crystal, space group, system, theory, remark, result
CHfN2Ti2, "P-3m1, no. 164", -, r²SCAN, -, electronic density of states near the Fermi level (within about 0.4 eV) 0.316 states/eV per atom
AsGa3Sb2, "P3m1, no. 156", "neutral Ga self-interstitial, supercell of 24 atoms", GGA-PBEsol, -, electronic density of states near the Fermi level (within about 0.4 eV) 0.131 states/eV per atom
gallium bismuthide (GaBi), "P4/nmm, no. 129", -, GGA-PBEsol, -, electronic density of states near the Fermi level (within about 0.4 eV) 0.363 states/eV per atom
Heusler MnNi2Sn, "Fm-3m, no. 225", -, GGA-PBE, -, electronic density of states near the Fermi level (within about 0.4 eV) 0.649 states/eV per atom; spin polarization around the Fermi energy -26.35 %; largest on-site spin moment 3.463 Bohr magnetons
GeHg2Li4Mg, "R3m, no. 160", -, GGA-PBEsol, -, electronic density of states near the Fermi level (within about 0.4 eV) 0.247 states/eV per atom
lacunar spinel GaSe8Ta4, -, -, LAK, doubtful, electronic density of states near the Fermi level (within about 0.4 eV) 0.376 states/eV per atom
V6As5P, P-62m, -, optB88-vdW, -, "electronic density of states near the Fermi level (within about 0.4 eV) 0.867 states/eV per atom; E_mix (ref. VP and VAs, both P63/mmc) 2.951 meV per atom"
AuAg9InBi, Amm2, -, r²SCAN, -, electronic density of states near the Fermi level (within about 0.4 eV) 0.270 states/eV per atom
CrMoB4, Immm, -, RPBE, -, electronic density of states near the Fermi level (within about 0.4 eV) 0.502 states/eV per atom; spin polarization around the Fermi energy 28.23 %; largest on-site spin moment 1.650 Bohr magnetons
CaIn2Si2, "P4mm, no. 99", "substitutional Pb impurity at the In site (site 1 of 2), doped with 8.33% lead", GGA-PBE, -, electronic density of states near the Fermi level (within about 0.4 eV) 0.216 states/eV per atom
Ta2NbMoC3, Pm, -, GGA-PBEsol, -, "electronic density of states near the Fermi level (within about 0.4 eV) 0.369 states/eV per atom; E_mix (ref. Ta2Nb2C3 and Ta2Mo2C3, both R3m) -8.186 meV per atom"
IrPtSi2, Pmn21, "(100) surface, 3.5 Å film", DFT-LDA, -, electronic density of states near the Fermi level (within about 0.4 eV) 0.606 states/eV per atom